Computed values

compound, case, theory, remark, initial-state O 1s core-level shift (CLS) from the mean O binding energy in the defect-free film [eV], initial-state ΔBE(O 1s) vs. the same atom without the defect [eV]
a-InGaZnO4, "O atom (neighbours Ga at 1.81 Å (which has 4 O), Zn at 1.86 Å (3 O), Zn at 2.03 Å (4 O); 3.14 Å from the defect) at an O vacancy (charge 0; the missing O was bonded to 1 In, 1 Ga and 1 Zn; nearest metals In at 1.6 Å, Ga at 1.7 Å, Zn at 2.2 Å, Zn at 3.0 Å and Ga at 3.6 Å)", r2SCAN meta-GGA, not checked against measurements; a learned potential made the glass; with the core hole its sign may differ, -0.22, 0.23